First-principles data

Nb3HfCN3 (space group Amm2) was studied in TM (remark: doubtful: it includes the strain energy of another functional's geometry), where its heat of formation equals -1.23 eV atom⁻¹.
Within AM05, Cs2TeF4Cl2 (space group I4/mmm) is found to have a heat of formation of -2.09 eV atom⁻¹.
Within GGA-PBEsol, Al3AuLa2CaGe2 (space group Amm2) is found to have a heat of formation of -0.70 eV atom⁻¹.
InScN2 (space group Pmma) was studied in LDA, where its heat of formation equals -1.28 eV atom⁻¹.
KAlSi (space group P-6m2) was studied in GGA-PBEsol, where its heat of formation equals -0.01 eV atom⁻¹.
SnZn2Hf2 (space group Cmmm) was studied in GGA-PBEsol, where its heat of formation equals -0.31 eV atom⁻¹.
AlNiPdHf (space group F-43m) was studied in LDA, where its heat of formation equals -0.72 eV atom⁻¹.
La2PSe (space group P4/mmm) was studied in GGA-PBEsol, where its heat of formation equals -1.85 eV atom⁻¹.
half-Heusler MgCuSb (space group F-43m) was studied in LDA, where its heat of formation equals -0.31 eV atom⁻¹.
CuVTa2 (space group P42/mmc) was studied in r2SCAN+D3(BJ), where its heat of formation equals 0.14 eV atom⁻¹.
Within AM05, IrAl2 (space group C2/m) (remark: doubtful: it includes the strain energy of another functional's geometry) is found to have a heat of formation of -0.52 eV atom⁻¹.
Within HSE, SnZnLi2S3Se (space group P1) is found to have a heat of formation of -1.00 eV atom⁻¹.
In2S2Te (space group Immm) was studied in r²SCAN, where its heat of formation equals -0.54 eV atom⁻¹.
Within vdW-DF3-opt2, HgBaRbSb (space group F-43m) is found to have a heat of formation of -0.70 eV atom⁻¹.
Within PET-MAD-S 1.6 (machine-learned potential), orthorhombic InS is found to have a heat of formation of -0.72 eV atom⁻¹. In the lab, it shows a formation enthalpy of -133.9 kJ/mol (298 K).
Within r²SCAN, AlInCu2Ag2Ti2 (space group P-4m2) is found to have a heat of formation of -0.10 eV atom⁻¹.